Computed values

A substitutional phosphorus impurity at the tellurium site (next to 3 Cr and 1 Mn) in Cr<sub>3</sub>Mn<sub>3</sub>Te<sub>8</sub> (R-3m) (1 of 16 replaced) was studied in PBEsol, where its density of states within about 0.4 eV of the Fermi energy equals 0.662 states/eV per atom, its spin polarisation in the vicinity of the Fermi level equals -20.44 %, its net spin magnetic moment per cell equals 43.84 μB and its largest atomic spin magnetic moment equals 4.031 μB.